crystal & symmetry & system & functional & remark & result \\
\hline
SrRhAs & P63/mmc & - & PET-OMat-S (machine-learned potential) & - & bulk elastic modulus 67 GPa \\
Ti2Mo2Pt & I4/mmm & - & vdW-DF2 & doubtful: it includes the strain energy of another functional's geometry & enthalpy of formation -0.46 eV atom⁻¹ \\
K2PbHfTe4 & P2/m & at 1.5 GPa & PET-OMAD-S (machine-learned potential) & - & softest optical mode frequency at q = 0 (negative if unstable) 33.79 cm^-1 \\
Mo2PtB2 & Immm & on the lattice of Mo2CoB2 & PBEsol & - & ρ(300 K) 18.1 μΩ cm \\